optB88-vdW//rev-vdW-DF2 run on the reaction RuHOF3* → RuOF3* + H* on Ru(0001) (remark: this method puts whole depositions too far uphill) finished: reaction energy (each species adsorbed separately) = -0.44 eV
optB88-vdW//r2SCAN+rVV10 run on clean Mo(110), reaction C5H7O2* + H2O → Hacac + OH* at a full inhibitor layer of acetylacetone (enol) (bound by Hacac → C5H7O2* + ½ H2; 3.3 per nm²), 1.54 nm² supercell (remark: r2SCAN+rVV10 missed its lab check on layers' densities and losses; the reference surface relaxed to a lower form) finished: reaction energy (from the separated reactants to the adsorbed products) = 0.18 eV, reaction energy (from the separated reactants to the separated products) = 1.57 eV, reaction energy (from the separated reactants to the separated products, with the surface annealed) = 0.86 eV, desorption energy of the gaseous product = 1.40 eV